First-principles data

According to r²SCAN, interstitial Mg in β-Si3N4 in P63/m has a binding energy of one added Mg atom of -5.23 eV, a voltage for one added Mg atom of -2.62 V, a volume that one added Mg atom takes up of 4.9 Å³ and a change of the cell's net moment with one Mg atom added of 0.00 μB.
At the r²SCAN level, a Mg interstitial defect (Mg_i) in hexagonal W5N6 in P63/mcm, no. 193 shows a binding energy of one added Mg atom of -0.04 eV, a voltage for one added Mg atom of -0.02 V, a volume that one added Mg atom takes up of 4.9 Å³ and a change of the cell's net moment with one Mg atom added of 0.00 μB.
According to r²SCAN, a Mg interstitial defect (Mg_i) in rhombohedral Hf12ZrN7 in R-3, no. 148 has a binding energy of one added Mg atom of -5.24 eV, a voltage for one added Mg atom of -2.62 V, a volume that one added Mg atom takes up of 19.6 Å³ and a change of the cell's net moment with one Mg atom added of 0.00 μB.
According to r²SCAN, a Mg interstitial defect (Mg_i) in wurtzite InN in P63mc, no. 186 has a binding energy of one added Mg atom of -1.58 eV, a voltage for one added Mg atom of -0.79 V, a volume that one added Mg atom takes up of 16.8 Å³ and a change of the cell's net moment with one Mg atom added of 0.00 μB.
At the r²SCAN level, a Mg interstitial defect (Mg_i) in hexagonal MoN2 in P-6m2, no. 187 (remark: may include the filling of a band) shows a binding energy of one added Mg atom of -5.11 eV and a voltage for one added Mg atom of -2.55 V.
According to r²SCAN, interstitial Mg in Ta4N5 in I4/m has a binding energy of one added Mg atom of 0.27 eV, a voltage for one added Mg atom of 0.14 V, a volume that one added Mg atom takes up of 4.5 Å³ and a change of the cell's net moment with one Mg atom added of 0.00 μB.
According to r²SCAN, a Mg interstitial defect (Mg_i) in tetragonal Fe2Co3 in I4/mmm, no. 139 (remark: with one Co atom pushed out of its site, with the framework broken) has a binding energy of one added Mg atom of -5.44 eV.
According to r2SCAN+rVV10, a Mg interstitial defect (Mg_i) in monoclinic Y5SnTe5 in C2/m, no. 12 has a binding energy of one added Mg atom of -0.12 eV, a voltage for one added Mg atom of -0.06 V, a volume that one added Mg atom takes up of -1.6 Å³ and a change of the cell's net moment with one Mg atom added of 0.00 μB.
At the r²SCAN level, a Mg interstitial defect (Mg_i) in tetragonal Sr6Cu3N5 in P42mc, no. 105 (remark: with one Cu atom pushed out of its site, with the framework broken) shows a binding energy of one added Mg atom of -1.95 eV.
According to r2SCAN+U, interstitial Mg in La18Ni12O41 in Cm has a binding energy of one added Mg atom of 1.17 eV, a voltage for one added Mg atom of 0.58 V, a volume that one added Mg atom takes up of 29.6 Å³ and a change of the cell's net moment with one Mg atom added of 0.00 μB.
According to r²SCAN, interstitial Mg in Ba2SrB18 in P4/mmm has a binding energy of one added Mg atom of -2.87 eV, a voltage for one added Mg atom of -1.44 V, a volume that one added Mg atom takes up of 7.1 Å³ and a change of the cell's net moment with one Mg atom added of 0.00 μB.
According to r²SCAN, a Mg interstitial defect (Mg_i) in orthorhombic Ca2SnO4 in Pbam, no. 55 (remark: with the framework broken) has a binding energy of one added Mg atom of -0.98 eV.